Simulation summary

We ran r2SCAN on Ru4Cu3O12 [Im-3] and found that its DOS near E$_{F}$ (about ±0.4 eV) is 0.663 states/eV per atom. We ran HSE06 on a ruthenium dopant on an iridium site (next to 6 Ir, 4 Mg and 4 Zr) in MgZr$_{2}$Ir$_{3}$ [#123] (1 in 12) and found that its DOS near E$_{F}$ (about ±0.4 eV) is 0.335 states/eV per atom. We ran r2SCAN on a hafnium dopant on a lanthanum site (site 2 of 5) in MgLa$_{12}$In$_{3}$ [#123] (4.17% Hf) (remark: doubtful: the cells may differ in a second way, such as a distortion that only some of them made, so their differences needn't come from the stated change) and found that its DOS near E$_{F}$ (about ±0.4 eV) is 1.154 states/eV per atom. When a sheet of TiSnSe2Te2 [P2/m] (2 layers) is calculated with r2SCAN-L (remark: doubtful: the k-mesh, or the interpolation on it, may be too coarse), the DOS near E$_{F}$ (about ±0.2 eV) is 0.306 states/eV per atom.